Computed values

## H₃PO₄ cleavage of the Si–O bond at a Si(OH)–O corner of an otherwise H-terminated Si₄O₆ cage, a SiO₂ cluster model, in water, associative pathway, 3 additional explicit waters, etchant concentration 1 mol/L
r2SCAN-D4/SMD//B3LYP-D4 results
remark: this method missed its lab check; the change with temperature is unreliable
log10 of the Eyring rate per bond in s⁻¹ (80 °C, 1 mol/L of etchant): 4.7
log10 of the Eyring rate per bond in s⁻¹ (160 °C, 1 mol/L of etchant): 4.1

## Si–N bond cleavage by H₃PO₄ together with H₃O⁺ in the silicon nitride cluster model Si(NHSiH₃)₂(NH₂)-NH₂ in aqueous solution, associative reaction path, 1 M etchant as a preformed complex, 3 added explicit waters
ωB97M-V/C-PCM//B3LYP-D4 results
remark: this method missed its lab check; the change with temperature is unreliable; ωB97M-V's Si-N barriers are far below those from measured etch rates
log10 of the Eyring rate per bond in s⁻¹ (80 °C, 1 mol/L of preassociated etchant): 10.0
log10 of the Eyring rate per bond in s⁻¹ (160 °C, 1 mol/L of preassociated etchant): 10.7

## the aqueous cleavage of the Si-Cl bond of Si(SiH3)3-Cl (a cluster model of silicon after a halogen's etch) by OH⁻, no further explicit waters, etchant at 1 mol/L, direct path with no adduct
ωB97M-V/C-PCM//B3LYP-D4 results
remark: this method missed its lab check; the change with temperature is unreliable; rough, as its top isn't a saddle; with so few waters the barrier may be far off
log10 of the Eyring rate per bond in s⁻¹ (80 °C, 1 mol/L of etchant): 9.1

## aqueous-phase reaction of Si(OH)₃-OH with H₃PO₄ and H₃O⁺ that breaks the Si–O bond, associative reaction path, 1 M etchant as a preformed complex, 3 added explicit waters
ωB97M-V/C-PCM//B3LYP-D4 results
remark: this method missed its lab check; the change with temperature is unreliable
log10 of the Eyring rate per bond in s⁻¹ (80 °C, 1 mol/L of preassociated etchant): 2.2
log10 of the Eyring rate per bond in s⁻¹ (160 °C, 1 mol/L of preassociated etchant): 2.2